Simulation summary

At the HSE level, Bi8Al3Ga5 [No. 160] (remark: doubtful: it includes the strain energy of another functional's geometry) shows an E_form of -0.04 eV/atom.

According to GGA-PBEsol, TaRh [P4/nmm] has an E_form of -0.39 eV/atom.

At the rMS-RPBEl level, Ni4PdPtCo2 [No. 25] (remark: doubtful: it includes the strain energy of another functional's geometry) shows an E_form of -0.04 eV/atom.

According to MACE-MPA-0 (machine-learned potential), Al6Ba4O12Se [No. 217] has an E_form of -3.10 eV/atom.

At the GGA-PBEsol level, Al7InN2As6 [No. 25] shows an E_form of -0.36 eV/atom.

At the rVV10 level, TaNbSe [I4mm] shows an E_form of -0.46 eV/atom.

According to HSE06+D3(BJ), AsSF [No. 4] has an E_form of -1.03 eV/atom.

According to SevenNet-l3i5 (machine-learned potential), Hg2SnPb2Se5 [No. 160] has an E_form of -0.33 eV/atom.

At the mBEEF level, PdNi [Cmcm] (spins ferromagnetic) (remark: doubtful: it includes the strain energy of another functional's geometry) shows an E_form of 0.06 eV/atom.

According to r²SCAN+rVV10, CoSbSe4 [No. 12] (remark: doubtful: it includes the strain energy of another functional's geometry) has an E_form of -0.24 eV/atom.

At the HSE level, B4N2PBi [No. 8] (remark: doubtful: it includes the strain energy of another functional's geometry) shows an E_form of 0.09 eV/atom.

According to SevenNet-l3i5+D3(BJ) (machine-learned potential), SiO2 [No. 141] has an E_form of -2.63 eV/atom. As measured, SiO2 (alpha quartz, P3121) has a formation enthalpy of -910.7 kJ/mol, or -3.146 eV/atom (single crystal, 298.15 K).

According to PET-OMAD-S (machine-learned potential), PbPdS4 [No. 10] (remark: doubtful: it includes the strain energy of another functional's geometry) has an E_form of -0.14 eV/atom.

According to MACE-MPA-0 (machine-learned potential), Hf3Mo4N7 [C2/m] has an E_form of -0.93 eV/atom.

According to WC, AlCdCsP2 [No. 12] (remark: doubtful: it includes the strain energy of another functional's geometry) has an E_form of -0.46 eV/atom.

At the PET-OMat-S (machine-learned potential) level, RbTl2TaSe4 [I-42m] shows an E_form of -0.79 eV/atom.

At the mBEEF level, Bi2SnMg [No. 122] shows an E_form of -0.03 eV/atom.

At the MACE-MPA-0 (machine-learned potential) level, Ru2PtAl3 [Cmmm] shows an E_form of -0.87 eV/atom.

At the MS2 level, Cu2MgSiS2TeSe [No. 9] (remark: doubtful: it includes the strain energy of another functional's geometry) shows an E_form of -0.38 eV/atom.

At the r²SCAN level, CdHg3Zn4Se8 [P3m1] shows an E_form of -0.58 eV/atom.

At the GGA-PBEsol level, Mn2P [No. 194] (remark: doubtful: it relaxed to a cell whose proportions differ from the given one's by over 8%) shows an E_form of -0.33 eV/atom.

At the MACE-MPA-0 (machine-learned potential) level, CuAuPtFe [No. 119] shows an E_form of -0.06 eV/atom.

At the GGA-PBEsol level, AuPtLa2 [No. 26] shows an E_form of -0.95 eV/atom.

At the r²SCAN level, GaCu2AuSc4 [No. 166] shows an E_form of -0.55 eV/atom.